Computed values

crystal, space group, functional, ΔH_mix relative to CdGa₄Sb₄S (R3m) and CdGa₄Sb₄Te (R3m) [meV per atom]
Cd₂Ga₈Sb₈TeS, "Pm, monoclinic", PBEsol, -0.432